- GeO, F substitutional on O (FO) in a sheet, 1 in 16: PBEsol (remark: doubtful) work function φ 4.27 eV